Calculated properties

When a single Cu adatom on Mn-substituted Al(111) (Mn in 1/4 of the top layer) is calculated with PBEsol (remark: the adatom is metastable, as it's lower once it enters or rearranges the surface; the adatom is partly embedded, or the surface buckles under it; the added element's arrangement is assumed), the place-exchange energy with a surface atom is -0.065 eV.